compound	symmetry	system	method	remark	result
W(110) with 0.9×10¹⁴ Cl/cm² on its terrace	-	etch step *WCl2 + *Cl → WCl3(g) (the W is an adatom, and takes Cl from the terrace), 1.13 nm² cell	r2SCAN+rVV10	not checked against measurements	reaction energy (to the adsorbed products, before desorption) 0.99 eV
a Ga vacancy near the interface of Si3N4 on the polar faces of Al0.25Ga0.75N	-	3.9 Å into the Al0.25Ga0.75N from interface 2, the N face, (000-1), of Al0.25Ga0.75N against Si3N4, at a site bonded to 4 N, Fermi level at the VBM of Al0.25Ga0.75N, against α-Ga	r²SCAN	one site in one model; the defect moves or rebonds away from this site; not converged with the cell's size; not checked against measurements	formation energy (charge -3) 12.00 eV
monoclinic As2Se3	P21/c	Er_As, on the 4e site with 3 Se neighbours at a mean 2.42 Å	r2SCAN+rVV10 with HSE06 band edges	a lower state may be missing; a further charge may be stable	highest stable charge 2 e; lowest stable charge 0.00 e
the reaction SiH4* → SiH3* + H* on Si-terminated tetragonal MoSi2(112) precovered with 6.5 Br per nm²	-	1.24 nm² cell	rev-vdW-DF2	this method missed its lab check on clean surfaces' barriers; the surface itself rearranges; the layer has a lower arrangement that the search missed; the layer rearranges into a higher form than its reference, and a lower one may exist	activation barrier from the adsorbed reactant 0.57 eV
Al8SbAs7	F-43m	interstitial W, an ordered alloy	r2SCAN with HSE06 band edges	a lower state may be missing; spin-orbit coupling matters here, and is left out; less sure for a partly filled d or f shell	transition level above valence band (+2/+1) 0.37 eV; transition level below conduction band (+2/+1) 1.28 eV; transition level above valence band (+1/0) 1.06 eV; transition level below conduction band (+1/0) 0.60 eV
amorphous In-Zn mixed oxide with a molar In-to-Zn ratio of 1:5	-	In atom (bonded to 5 O and 1 H; to 6 O without the defect; 2.04 Å from the defect) at an O vacancy holding one H (charge +1; as H on metal; the missing O was bonded to 2 In and 2 Zn; nearest metals Zn at 2.0 Å, In at 2.2 Å, Zn at 2.3 Å, In at 2.4 Å and In at 2.8 Å)	r²SCAN	such values missed their lab check, which had only other elements; a learned potential made the glass	quadrupole coupling C_Q of ¹¹⁵In -126 MHz; field-gradient asymmetry η 0.49
SiO2 on pseudomorphic Si0.75Ge0.25(001) with the in-plane lattice constant of Si	-	Si dangling bond (backed by two Si and one Ge, a model of the Pb1 centre) with added O near the interface, 1.0 Å into the Si0.75Ge0.25 from interface 1	HSE06	one site in one model; the passivant also bonds to other atoms; its rebonding leaves an atom further out short of a bond; its depth differs with its charge	net spin moment (charge state +1) 0.00 μB; length of the O atom's shortest bond, to Si (charge state +1) 1.633 Å; intrinsic atomic orbital (IAO) charge of the O atom (charge state +1) -0.88 e
amorphous In-Zn mixed oxide with a molar In-to-Zn ratio of 1:1	-	O atom (bonded to 2 In and 2 Zn; 3.21 Å from the defect) at interstitial H (charge +1; as a hydroxyl; nearest metals Zn at 2.5 Å, Zn at 2.5 Å, In at 2.6 Å, Zn at 2.9 Å and Zn at 2.9 Å)	r²SCAN	not checked against measurements; a learned potential made the glass; without the cell's charged background, about 0.2 eV higher per unit of positive charge; with the core hole its sign may differ	initial-state O 1s binding-energy shift (relative to its element's mean in the defect-free film) 0.07 eV; initial-state O 1s binding-energy shift (relative to the same atom without the defect) 0.01 eV
amorphous phase of In-Ga-Zn-O with 1:1:2 cation stoichiometry	-	O atom (neighbours Zn at 1.89 Å (which has 4 O), Zn at 1.91 Å (4 O), In at 2.03 Å (6 O)), defect-free, quenched sample 5, 1 eV broadening, energy scale calibrated to ZnO's measured peak	r2SCAN with half a core hole	such values missed their lab check; a learned potential made the glass	peak energy of the O K-edge absorption (5th of 6 peaks) 542.8 eV; peak energy of the O K-edge absorption (6th of 6 peaks) 545.2 eV
wet-etch step in which H3PO4 in water breaks the Si-C bond of the SiC or SiCO model cluster Si(OH)F2-CH2SiH3	-	3 further explicit waters, etchant at 1 mol/L, associative path	ωB97M-V/SMD//B3LYP-D4	this method missed its lab check	Gibbs energy of the reactant complex relative to the separated reactants (25 °C) 18.6 kJ/mol; Gibbs energy of the first transition state relative to the separated reactants (Si-O forms, 25 °C) 35.9 kJ/mol; Gibbs energy of the intermediate relative to the separated reactants (adduct, 25 °C) 33.6 kJ/mol; Gibbs energy of the second transition state relative to the separated reactants (Si-C breaks and 2 H transfers, 25 °C) 164.0 kJ/mol; Gibbs energy of the product complex relative to the separated reactants (25 °C) -51.2 kJ/mol
amorphous SiOCN containing 11 atomic percent hydrogen (modeled as Si40O40N18C10H14)	-	reaction Si-C + CH3OH → Si-OCH3 + H-C of one molecule with one Si-C bond, at one 1.88 Å bond picked as typical, with the attacked Si bonded to 2 O, 1 N and 1 C, and the leaving C to 2 H and 2 Si at angles of 106°, 106° and 129° to the bond	transition-state theory on r2SCAN+rVV10	not checked against measurements; the glass is a bond-switching model; no tunnelling or back reaction	log10 of the prefactor in s⁻¹ (including the zero-point term, 25 °C) 14.8; log10 of the rate constant in s⁻¹ (once the molecule is beside the bond, 400 °C) -0.2; log10 of the rate per bond in s⁻¹ (in equilibrium with the gas at 1 bar, 400 °C) -9.8; log10 of the prefactor in s⁻¹ (including the zero-point term, 400 °C) 13.8; log10 of the rate constant in s⁻¹ (once the molecule is beside the bond, 900 °C) 5.4; log10 of the rate per bond in s⁻¹ (in equilibrium with the gas at 1 bar, 900 °C) -3.7
layered hexagonal (held flat) GaN with Gd on 33.3% of the cation sites	-	clamped to the wurtzite phase's (0001) plane at 0% biaxial strain, one quasi-random Ga32Gd16N48 cell	PBEsol	not checked against measurements	energy relative to the wurtzite film 330.9 meV per formula unit
ordered Hf0.5Zr0.5O2	Pc	Ta_Hf-O_i complex, an ordered alloy, in its lowest form at each charge	HSE06	not checked against measurements	transition level above valence band (+1/-1) 2.14 eV; pressure coefficient of the transition level's height above the valence band (+1/-1) -3 meV/GPa; pressure coefficient of the transition level's depth below the conduction band (+1/-1) 14 meV/GPa
aqueous cleavage of the Ge-O bond of Ge(GeH3)3-OGeH3 (a cluster model of germanium's native oxide) by HF with H3O⁺	-	3 further explicit waters, etchant at 1 mol/L, its parts already together, associative path	ωB97M-V/SMD//B3LYP-D4	this method missed its lab check	Gibbs energy of the first transition state relative to the separated reactants (Ge-F forms and H transfer, 25 °C) 8.9 kJ/mol; Gibbs energy of the intermediate relative to the separated reactants (adduct, 25 °C) -1.4 kJ/mol; Gibbs energy of the product complex relative to the separated reactants (25 °C) -6.4 kJ/mol
a Ge dangling bond (backed by three Ge) near the interface of Al2O3 on Ge(001)	-	0.6 Å into the Ge from interface 2, the lower (001) face of Ge against Al2O3, total charge 0, reaction: Ge-H → bare Ge + H in a nearby bond	r2SCAN + harmonic transition-state theory	one path at one site in one model; only H's modes are counted; no tunnelling; not checked against measurements	kinetic isotope effect on the forward rate, hydrogen over deuterium (at 125 °C) 2.1; kinetic isotope effect on the forward rate, hydrogen over deuterium (at 400 °C) 1.7; kinetic isotope effect on the reverse rate, hydrogen over deuterium (at 125 °C) 1.6; kinetic isotope effect on the reverse rate, hydrogen over deuterium (at 400 °C) 1.5
substitutionally Ni-doped Σ5 (310)[001] symmetric tilt GB in fcc Cu	-	one Ni atom per 0.20 nm² of boundary, pulled along its normal at 0 K with the lateral lattice held, 40-site bicrystal 3.6 Å across at its narrowest with boundaries 12 Å apart, strain counted from the clean bicrystal's length	r²SCAN	the boundary hardly binds this guest, so it's unlikely to reach this coverage; not fully relaxed	radius of the largest void, to the nearest nucleus (at 18% strain) 2.6 Å; largest lateral slip between neighbouring atoms (at 18% strain) 1.1 Å